Computed values

Cl₆HgMnRb₂(100) (space group Fm-3m, no. 225), d_slab = 10.8 Å by HISS (remark: not the ground state) → electron affinity 4.67 eV
AsFrK₂(110) (space group Fm-3m, no. 225), d_slab = 5.9 Å by HISS → electron affinity 1.62 eV